Simulation summary

compound	system	functional	remark	(0/−1) thermodynamic transition level below the conduction band edge [eV]	(0/−1) thermodynamic transition level above the valence band edge [eV]
oxygen interstitial in a-InGaZnO4	site relaxing to an O–O peroxide dimer in the 0 charge state, with neighbors Ga at 1.91 Å and In at 2.13 Å on one end, two In at 2.19 and 2.33 Å on the other	DD-PBE0	a learned potential made the glass; not checked against measurements, and a related check on crystals missed; a single hole may be bound too weakly; one site in one model	1.07	2.44